Simulation summary

Compound, Symmetry, System, Functional, Mean distance to the closest neighbouring atom [Å], Mean distance d_avg of the 6 nearest atoms from the Te site [Å]
Na4Au2CTe, Amm2, on the lattice of Na4Au2CSe, DFT-PBEsol, 2.482, 2.816